DFT results

HSE06 gives oxygen vacancy with incorporated hydrogen near the interface between amorphous HfO2 and the amorphous In3GaZn2O8 beneath it (in the amorphous HfO2, 0.1 Å away from interface 1) (remark: one site in one model; shallow levels aren't counted; the passivant doesn't stay bonded at the defect; includes a wider rearrangement of the stack) a charge state stable throughout the band gap of amorphous In3GaZn2O8 of 3 e.
r2SCAN gives an extra Mg atom in phosphosilicate glass with one P to eight Si (charge +1, mean over cells' lowest sites) (remark: this method missed its lab check; the glass is a bond-switching model; an electronic state is unsure) a NN distance around Mg of 1.93 Å.
r2SCAN on r2SCAN+rVV10 geometries gives intact adsorbed ZrCl4 on pristine Cu(111) (coverage 1.14 × 10¹⁴ cm⁻²) a post-adsorption work function φ of 4.96 eV.
r2SCAN gives brittle cleavage parallel to the (310) crystallographic plane of cubic ruthenium monoaluminide (Pm-3m) (remark: this method missed its lab check; r2SCAN probably overstates the clean faces' magnetism; leaves out plastic flow and lattice trapping) an ideally brittle (Griffith) mode I toughness, minimised over crack front orientation of 1.28 MPa m^0.5 and a highest mode-I Griffith critical stress intensity KG among all crack-front directions of 1.30 MPa m^0.5.